{"formula": "Fe2SrO4", "sg": "Cmc2_1", "xc": "DFT-r2SCAN", "calculated E_gap [eV]": 2.59}
{"formula": "Cd3Tl2Te4", "sg": "Pnma", "xc": "r2SCAN+rVV10", "calculated E_gap [eV]": 1.33}